1. amorphous In-Zn oxide (In:Zn = 1:3), In atom (bonded to 5 O; 2.92 Å from the defect) at interstitial H (charge -1; as a hydroxyl; nearest metals Zn at 2.4 Å, Zn at 2.4 Å, Zn at 2.7 Å, Zn at 2.8 Å and Zn at 2.9 Å): HSE06 on r²SCAN geometries (remark: such values missed their lab check, which had only other elements; a learned potential made the glass; it may ionize in a larger cell; metals trap two of the electrons, and in HSE06 such forms are almost never as stable as charge +1; includes a lasting rearrangement of the glass) ¹¹⁵In quadrupolar coupling constant C_Q 158 MHz
2. amorphous indium zinc oxide with an atomic In:Zn ratio of 2:1, In atom (bonded to 4 O; to 5 O without the defect; 2.83 Å from the defect) at an O vacancy (charge +2; the missing O was bonded to 2 In and 1 Zn; nearest metals In at 2.4 Å, Zn at 2.6 Å, In at 2.8 Å, In at 3.0 Å and In at 3.1 Å): DFT-r2SCAN (remark: such values missed their lab check, which had only other elements; a learned potential made the glass) ¹¹⁵In quadrupolar coupling constant C_Q -226 MHz, asymmetry parameter of the nuclear quadrupole interaction 0.47
3. amorphous indium zinc oxide with an atomic In:Zn ratio of 1:5, In atom (with a share of the trapped electrons; neighbours O at 2.18, 2.22 and 2.24 Å; H at 2.45 Å; nearest metal Zn at 2.98 Å; 1.72 Å from the defect) at an O vacancy holding one H (charge -1; as H on metal; the missing O was bonded to 2 In and 1 Zn; nearest metals In at 1.7 Å, Zn at 1.8 Å, In at 2.6 Å, Zn at 2.8 Å and In at 3.0 Å): DFT-r2SCAN (remark: such values missed their lab check, which had only other elements; a learned potential made the glass; it may ionize in a larger cell; metals trap two of the electrons, and in HSE06 such forms are almost never as stable as charge +1) ¹¹⁵In quadrupolar coupling constant C_Q -272 MHz, asymmetry parameter of the nuclear quadrupole interaction 0.44
4. amorphous In2O3, In atom (bonded to 5 O; 3.30 Å from the defect) at interstitial H (charge -1; as H on metal; nearest metals In at 1.9 Å, In at 2.0 Å, In at 2.8 Å, In at 3.0 Å and In at 3.3 Å): HSE06 on r²SCAN geometries (remark: such values missed their lab check, which had only other elements; a learned potential made the glass; usually not the lowest form at this charge) ¹¹⁵In quadrupolar coupling constant C_Q 214 MHz
5. amorphous indium zinc oxide with an atomic In:Zn ratio of 1:1, In atom (neighbours O at 2.05, 2.11, 2.12, 2.22 and 2.41 Å; nearest metal Zn at 3.01 Å; 2.38 Å from the defect) at interstitial H (charge +1; as a hydroxyl; nearest metals In at 2.4 Å, Zn at 2.4 Å, In at 2.7 Å, Zn at 2.7 Å and In at 2.7 Å): DFT-r2SCAN (remark: such values missed their lab check, which had only other elements; a learned potential made the glass) ¹¹⁵In quadrupolar coupling constant C_Q -266 MHz, asymmetry parameter of the nuclear quadrupole interaction 0.74
6. amorphous In-Zn oxide (In:Zn = 1:2), In atom (bonded to 6 O at 2.08 to 2.25 Å), defect-free, quenched sample 5: HSE06 on r²SCAN geometries (remark: such values missed their lab check, which had only other elements; a learned potential made the glass) ¹¹⁵In quadrupolar coupling constant C_Q -163 MHz
7. amorphous mixed oxide of indium, gallium and zinc in the atomic proportions 1:1:4, In atom (bonded to 5 O; 3.75 Å from the defect) at an O vacancy with one H 4.2 Å away (charge -1; as H on metal; the missing O was bonded to 4 Zn; the metals nearest to the vacant site are Zn at 1.5 Å, Zn at 1.7 Å, In at 2.1 Å, Zn at 2.7 Å and Zn at 3.3 Å): HSE06 on r²SCAN geometries (remark: such values missed their lab check, which had only other elements; a learned potential made the glass; it may ionize in a larger cell; metals trap two of the electrons, and in HSE06 such forms are almost never as stable as charge +1) ¹¹⁵In quadrupolar coupling constant C_Q 208 MHz
8. amorphous mixed oxide of indium, gallium and zinc in the atomic proportions 4:1:1, In atom (neighbours O at 2.10, 2.13, 2.14 and 2.15 Å; H at 1.85 Å; nearest metal In at 3.15 Å; 1.85 Å from the defect) at an O vacancy with one H 2.5 Å away (charge -1; as H on metal; the missing O was bonded to 4 In; the metals nearest to the vacant site are In at 1.9 Å, In at 2.0 Å, In at 2.0 Å, In at 2.4 Å and In at 3.7 Å): DFT-r2SCAN (remark: such values missed their lab check, which had only other elements; a learned potential made the glass; the structure isn't a minimum in HSE06; it may ionize in a larger cell; metals trap two of the electrons, and in HSE06 such forms are almost never as stable as charge +1; includes a lasting rearrangement of the glass; the sign means little, as η is near 1) ¹¹⁵In quadrupolar coupling constant C_Q 237 MHz, asymmetry parameter of the nuclear quadrupole interaction 0.93